[DFT-PBE] Ge3Sn4 (C2/m): unit cell dimension a = 13.47 Å, cell length b = 4.366 Å, c lattice constant = 6.737 Å, ρ = 6.453 g/cm^3, average nearest-neighbor distance = 2.919 Å, lattice parameter β (conventional cell) = 115.8 deg
[DFT-PBEsol] BiNaSSe (R3m), (11-20) facet, 8.2 Å film: VBM depth below vacuum = 4.83 eV
[DFT-PBEsol] HfNi2Si2 (I4/mmm): unit cell dimension a = 3.711 Å, c lattice constant = 9.611 Å, ρ = 8.833 g/cm^3, average nearest-neighbor distance = 2.365 Å, shortest interatomic distance d_min = 2.241 Å
[DFT-r2SCAN] AlGaN3Y (Cm): m_h* (harmonic average over directions) = 1.176 m₀
[HSE06@PBE] hafnon (HfO4Si): calculated E_gap = 7.44 eV; vs observed: HfO4Si (amorphous): band gap 6.0 eV
[DFT (LDA)] FeSe (P4/nmm), under -1.5% of biaxial strain in the (001) plane (remark: doubtful): density of states within about 0.4 eV of the Fermi energy = 0.825 states/eV per atom
[PET-MAD-S 1.6 (machine-learned potential)] Hf5ZrAl2N2 (Cm): E_f = -1.05 eV per atom
[MACE-MPA-0 (machine-learned potential)] PtPdGeSi (Pmn21), (100) surface, 7.2 Å film: specific surface energy = 1.22 J/m2
[PW91] Si-I: B_0 = 89 GPa; vs observed: bulk modulus 99 GPa (diamond)
[DFT-PBEsol] Hf2S2SeTe, two-dimensional crystal: average nearest-neighbor distance = 2.596 Å, thickness t measured between outermost atomic centres = 3.780 Å, unit cell dimension a = 6.387 Å, cell length b = 11.13 Å, average distance between Se and its 3 nearest neighbours = 2.659 Å, average distance between Te and its 3 nearest neighbours = 2.877 Å
[DFT-PBEsol] PtS (P42/mmc), As substituting for S, under -0.75% of biaxial strain in the (001) plane, 1 in 16: unit cell dimension a = 3.449 Å, c lattice constant = 6.161 Å, ⟨d⟩ from the doped site to its 4 NNs = 2.372 Å, relative variation of the volume per atom = 0.895 %
[DFT-r2SCAN] SiTi (Fm-3m): density of states within about 0.2 eV of the Fermi energy = 0.246 states/eV per atom, mean Fermi speed = 3.702 10⁵ m/s